Computed values

[PET-OMAD-S (machine-learned potential)] intermetallic Sc2HfZr3Al6 (Imm2, orthorhombic): Hill-averaged shear modulus G_H = 50.39 GPa, VRH-averaged elastic modulus E = 127.9 GPa, highest zone-center phonon frequency of the computed cell = 318.9 cm-1, E_mix (ref. ScZr2Al3 and ScHf2Al3, both Imma) = 1.255 meV per atom, Poisson's ratio (Voigt–Reuss–Hill average) = 0.269, longitudinal sound velocity v_l (polycrystalline) = 5.534 km s⁻¹
[WC] niobium selenide NbSe5, point defect Br_Se (next to 1 Nb and 2 Se) in a sheet, 1 in every 30 substituted: near-Fermi-level density of states (DOS, window half-width ≈ 0.4 eV) = 0.351 states/eV per atom
[rVV10] 1T-titanium disulfide, point defect Au_Ti, 1 in every 9 substituted: substitution energy = 5.33 eV
[hybrid DFT (HSE06)] cadmium zinc selenide CdZn2Se3 (I-4m2, tetragonal), neutral point defect v_Se (next to 2 Cd and 2 Zn), 30-atom supercell: average outward breathing displacement of the defect's nearest neighbours = -0.111 angstrom, maximum displacement of a host atom from its unrelaxed position = 0.718 angstrom
[HSE12] AlTlPo2 (I4/mcm, tetragonal), (101)-oriented surface, film thickness 10.7 Å: computed E_g^dir = 1.383 eV
[hybrid DFT (HSE06)] intermetallic Y2RhPt5 (Pbam, orthorhombic), neutral point defect v_Pt (site 2 of 3), pure-element reservoirs, 32-atom supercell (remark: doubtful: it includes the strain energy of another functional's geometry): formation energy = 1.92 eV
[HISS+SOC] BaZn2Si2 (I4/mmm), (100) surface, 4.4 Å film: computed electronic band gap = 0.00 eV
[HISS] intermetallic Nb8Ni3Pt (I4mm, tetragonal): average volume per atom = 15.8 Å³ per atom
[DFT (PBEsol)] barium titanate (P21/m, monoclinic), point defect Cs_Ba, 1 in every 6 substituted: substitution energy = 4.78 eV
[DFT (PBEsol)] Li4SSe (P4/mmm, tetragonal): effective mass of electrons = 0.38 m_e
[hybrid DFT (HSE06)] indium(I) selenide, (001) surface slab, approx. thickness 9 Å, Li instead of the outermost In: near-Fermi-level density of states (DOS, window half-width ≈ 0.2 eV) = 0.083 states/eV per atom
[DFT (PBEsol)] TiAu2Cu (P4/mmm), (110) surface, 8.4 Å film: work function Φ = 4.62 eV
[optB88-vdW] CaZrP2, (11-20) film, about 9 Å thick (on the ordered crystal's own axes), with Ba for the outermost Ca: work function Φ = 2.99 eV
[DFT (r2SCAN)] molybdenum vanadium selenide Mo3VSe8 (P-6m2, hexagonal), point defect Cr_Mo (site 2 of 2), 1 in every 9 substituted (remark: doubtful: it includes the strain energy of another functional's geometry): substitution energy = 1.00 eV
[DFT (r2SCAN)] intermetallic Ti4MnCo5 (P4/mmm, tetragonal): near-Fermi-level density of states (DOS, window half-width ≈ 0.2 eV) = 0.432 states/eV per atom, degree of spin polarisation around E_F = 64.97 %, Hill-averaged shear modulus G_H = 91.52 GPa, VRH-averaged elastic modulus E = 230.6 GPa, elastic constant C11 = 267.4 GPa, elastic constant C12 = 110.9 GPa
[HSE12s] intermetallic Ru3Sn7 (Im-3m, cubic), point defect Fe_Sn (7-fold site), 1 in every 28 substituted: computed occupied-unoccupied gap = 0.000 eV, largest single-site spin moment (m_max) = 3.833 μB
[DFT (r2SCAN)] CrCoGe (Cmcm): near-Fermi-level density of states (DOS, window half-width ≈ 0.4 eV) = 0.566 states/eV per atom, degree of spin polarisation around E_F = 25.06 %, largest single-site spin moment (m_max) = 2.948 μB
[DFT (r2SCAN)] tin germanide SnGe15 (R3m, rhombohedral): cell length a = 4.057 angstrom, c = 79.45 angstrom
[DFT (r2SCAN)] lithium cadmium indium selenide LiCdInSe3 (Cm, monoclinic): average volume per atom = 27.1 Å³ per atom
[vdW-DF2] LiNbO3-type zinc metatitanate, point defect Rh_Zn, 1 in every 8 substituted: total magnetization of the cell = 0.999 μB, largest single-site spin moment (m_max) = 0.444 μB
[r²SCAN+D3(BJ)] NiTeS (P3m1, trigonal), freestanding sheet, layer count 2: computed electronic band gap = 0.00 eV
[hybrid DFT (HSE06)] SnSi7Ge8 (Amm2, orthorhombic), neutral point defect v_Ge (site 3 of 4), pure-element reservoirs, 32-atom supercell (remark: doubtful: it includes the strain energy of another functional's geometry): formation energy = 3.10 eV
[DFT (PBEsol)] Zn2ZrTi2SnO10 (Cm): shear sound speed (polycrystalline) = 3.209 km s⁻¹, elastic-constant Debye temperature T_D = 465.5 K
[DFT (LDA)] IrPTe (Pbca, orthorhombic), (001)-oriented surface, film thickness 18.3 Å: conduction band minimum below the vacuum level = 4.45 eV
[MACE-MPA-0 (machine-learned potential)] intermetallic Sr3EuMg4Bi8 (Amm2, orthorhombic): highest zone-center phonon frequency of the computed cell = 238.5 cm-1, E_mix (ref. EuMgBi2 and SrMgBi2, both I4/mmm) = 1.535 meV per atom
[r²SCAN+rVV10] indium aluminum antimonide InAl5Sb6 (Pm, monoclinic), neutral point defect v_In, 48-atom supercell (remark: doubtful): total magnetization of the cell = 0.250 μB, largest single-site spin moment (m_max) = 0.060 μB
[DFT (r2SCAN)] MoNbSe2Te2 (P-6m2, hexagonal): near-Fermi-level density of states (DOS, window half-width ≈ 0.4 eV) = 0.600 states/eV per atom
[mBEEF] strontium platinum aluminum silicide Sr2Pt4AlSi3 (P-4m2, tetragonal), neutral point defect Al_Sr, 30-atom supercell: near-Fermi-level density of states (DOS, window half-width ≈ 0.4 eV) = 0.443 states/eV per atom
[HISS] intermetallic FeCo3 (R-3m, rhombohedral), (11-20)-oriented surface, film thickness 3.7 Å: near-Fermi-level density of states (DOS, window half-width ≈ 0.2 eV) = 0.126 states/eV per atom, degree of spin polarisation around E_F = 76.10 %, largest single-site spin moment (m_max) = 3.358 μB
[PET-OMat-S (machine-learned potential)] intermetallic Hf2Co2Zn (Immm, orthorhombic), (100)-oriented surface, film thickness 8.0 Å: specific surface energy = 1.84 J m⁻²
[rMS-RPBEl] titanium gallium arsenide Ti10Ga3As3 (P-62m, hexagonal), point defect Hf_Ti (next to 2 As, 3 Ga and 10 Ti), 1 in every 20 substituted: near-Fermi-level density of states (DOS, window half-width ≈ 0.4 eV) = 0.696 states/eV per atom
[PBEsol+D3] indium gallium aluminum arsenide In2GaAlAs4 (R3m, rhombohedral), neutral point defect v_As (next to 3 Al and 1 Ga), pure-element reservoirs, 32-atom supercell (remark: doubtful: it includes the strain energy of another functional's geometry): formation energy = 3.74 eV